Crystal	Space group	Case	Functional	Computed energy of the lowest unoccupied state relative to the highest occupied state [eV]
trigonal Ga4TeSe2S	#156	Hg_Ga (site 1 of 4), 1 of 16 replaced	DFT-LDA	0.000